Calculated properties

Task: estimate the DFT-r2SCAN result for LaNiRu2Ga4 [R-3m].
Answer: bare conduction-electron plasma energy E_p 4.15 eV, minimum unscreened plasma energy over polarizations 2.37 eV, lowest plasmon excitation energy 14.55 eV, localised surface plasmon Q factor (−ε_1/ε_2) for 633 nm light 0.02, solar absorptivity of the opaque material 42 % and luminous transmittance T_lum for a 10 nm thin film 27 %

Task: estimate the DFT-r2SCAN result for TbZn3 [Pnma].
Answer: E_form -0.41 eV atom⁻¹

Task: estimate the DFT-r2SCAN result for Sr3CaNi [Pm-3m].
Answer: reflectance (λ = 450 nm) 48 %, reflectance (λ = 550 nm) 61 %, reflectance (λ = 633 nm) 65 % and reflectance (λ = 650 nm) 67 %

Q: What does r²SCAN+U give for Li3Ni4FeO8 [P-1]?
A: The effective electron mass along a direction 14° from [010] is 1.6 m0, the m_e* (21° from [10−1]) is 2.5 m0 and the effective electron mass at 17° to the ab-plane normal is 3.6 m0.

Task: estimate the DFT-r2SCAN result for SrMnRuGe2 [I-4m2].
Answer: mean imaginary dielectric constant ε₂ due to interband transitions at wavelengths of 800 to 2500 nm 17

Q: What does DFT-r2SCAN give for NbMnNiPt [Pmmm]?
A: The bandgap calculated with spin–orbit coupling (SOC) is 0.00 eV.

Q: What does DFT-r2SCAN give for Sr3Ni2Ga3 [Cmcm]?
A: The Sr-4d N(E_F) per eV per Sr atom is 0.36, the Ni-3d N(E_F) per eV per Ni atom is 0.47, the Ga-4s N(E_F) per eV per Ga atom is 0.033 and the Ga-4p N(E_F) per eV per Ga atom is 0.56.

Task: estimate the r²SCAN + spin-orbit coupling result for Y2OTe2 [Ibam].
Answer: r2SCAN band gap with spin-orbit coupling 0.08 eV

Task: estimate the r²SCAN+rVV10 result for K3Sr2NpS6 [C2/m].
Answer: valence-band separation E_v1 − E_v2 within the VBM spin channel 0.20 eV

Task: estimate the DFT-r2SCAN result for HfTi2Ga [Cmcm].
Answer: Hf-5d N(E_F) per eV per Hf atom 1.15, Ti-3d N(E_F) per eV per Ti atom 0.96, Ga-4s N(E_F) per eV per Ga atom 0.011 and Ga-4p N(E_F) per eV per Ga atom 0.29

Q: What does DFT-HSE06 give for Ba2Bi2O2Se3 [C2/m]?
A: The calculated VBM–CBM gap is 1.88 eV.

Q: What does r²SCAN+rVV10 give for C17H18O3 [P-1]?
A: The energy separation between the two highest valence bands is 0.04 eV.